Calculated properties

Calculations on LiSi$_{2}$N$_{3}$ in Cmc2$_{1}$ with r2SCAN with the gap of HSE06, with independent particles yield a highest principal refractive index n$_{max}$ (532 nm) of 2.00. With r2SCAN with the gap of HSE06, with independent particles, we obtain for Mg2SiSe4 in Pnma a highest principal refractive index n$_{max}$ (532 nm) of 2.58. Calculations on Mg$_{2}$Ge$_{3}$O$_{8}$ in P4$_{3}$32 with r2SCAN with the gap of HSE06, with independent particles yield a highest principal refractive index n$_{max}$ (532 nm) of 1.79. Calculations on Zn4SeS3 in R3m with r2SCAN with the gap of HSE06, with independent particles yield a highest principal refractive index n$_{max}$ (532 nm) of 2.48. Calculations on MgGa$_{2}$GeN$_{4}$ in I-42m with r2SCAN with the gap of HSE06, with independent particles yield a highest principal refractive index n$_{max}$ (532 nm) of 2.27.